Computed values

Crystal; Symmetry; Method; Result
Cs2RbTlI4; P2/m, no. 10; r²SCAN+SOC; "spin splitting ΔEVB 0.00 meV; k-linear spin-splitting coefficient of the valence band 0.00 eV Å; conduction-band spin splitting 0.00 meV; conduction band spin splitting parameter αc 0.00 eV Å"
HfNbSe4; C2/m; r²SCAN+rVV10; "average QTAIM charge of Hf 1.99 e; average QTAIM charge of Nb 1.67 e; average QTAIM charge of Se -0.92 e"